Simulation summary

PBE0-D3(BJ) run on gas-phase reaction [GaCl2(NEtMe)]2 → 2 GaCl2(NEtMe) (remark: not checked against measurements) finished: dissociation enthalpy at 298 K = 236.2 kJ mol⁻¹, ΔS of reaction at T = 298 K and p = 1 bar = 242 J/(mol K)
r2SCAN-D4//PBE0-D3(BJ) run on gas-phase reaction [VH4]2 → 2 VH4 (remark: not checked against measurements; a species has a lower, rearranged form) finished: dissociation enthalpy at 298 K = 268.5 kJ mol⁻¹
PBE0-D3(BJ) run on the gas-phase reaction [BH2(OiPr)]2 → 2 BH2(OiPr) (remark: not checked against measurements) finished: dissociation enthalpy at 298 K = 55.1 kJ mol⁻¹, ΔS of reaction at T = 298 K and p = 1 bar = 213 J/(mol K)
optB88-vdW//PBE0-D3(BJ) run on gas-phase reaction Cu2(Me-amd)2 → 2 Cu(Me-amd), Me-amd: N,N'-dimethylacetamidinate (remark: not checked against measurements) finished: enthalpy of dissociation at 298 K = 426.6 kJ mol⁻¹
r2SCAN-D4//PBE0-D3(BJ) run on the gas-phase reaction [SrF2]2 → 2 SrF2 (remark: not checked against measurements) finished: dissociation enthalpy at 298 K = 274.4 kJ mol⁻¹
PBE0-D3(BJ) run on gas-phase reaction [Ga(OtBu)]2 → 2 Ga(OtBu) (remark: not checked against measurements) finished: dissociation enthalpy at 298 K = 112.0 kJ mol⁻¹, ΔS of reaction at T = 298 K and p = 1 bar = 205 J/(mol K)
PBE0-D3(BJ) run on gas-phase reaction [VI4]2 → 2 VI4 (remark: not checked against measurements; a ground state's spin is unsure; the dimer is a loose pair) finished: dissociation enthalpy at 298 K = 26.7 kJ mol⁻¹, ΔS of reaction at T = 298 K and p = 1 bar = 180 J/(mol K)
r2SCAN-D4//PBE0-D3(BJ) run on gas-phase reaction [NbMe5]2 → 2 NbMe5 (remark: not checked against measurements; the dimer is a loose pair) finished: dissociation enthalpy at 298 K = 9.8 kJ mol⁻¹
CCSD(T)//PBE0-D3(BJ) run on the gas-phase reaction Ti2F8 → 2 TiF4 (remark: not checked against measurements) finished: enthalpy of dissociation at 298 K = 47.5 kJ mol⁻¹
CCSD(T)//PBE0-D3(BJ) run on the gas-phase reaction [GaH2F]2 → 2 GaH2F (remark: not checked against measurements) finished: dissociation enthalpy at 298 K = 164.4 kJ mol⁻¹
CCSD(T)//PBE0-D3(BJ) run on gas-phase reaction [AlEt3]2 → 2 AlEt3 finished: dissociation enthalpy at 298 K = 91.9 kJ mol⁻¹
ωB97M(2)//PBE0-D3(BJ) run on gas-phase reaction [Sr(Me-amd)2]2 → 2 Sr(Me-amd)2, Me-amd: N,N'-dimethylacetamidinato (remark: not checked against measurements) finished: dissociation enthalpy at 298 K = 194.3 kJ mol⁻¹